First-principles data

Calculations on As_Si at the coincidence interface of Pnma NiSi(010) and WC-type TaN(0001) terminated by Ta (substituting on the most open Si site, one solute atom per 1.42 nm², matched at 5:19 surface cells, rotated by 7.4°, TaN strained by 3.5% and -3%) with DFT (r2SCAN) (remark: not checked against measurements; an idealized interface, with no sites tried inside the TaN) yield a segregation energy from a substitutional site in bulk NiSi (negative if bound) of -0.17 eV.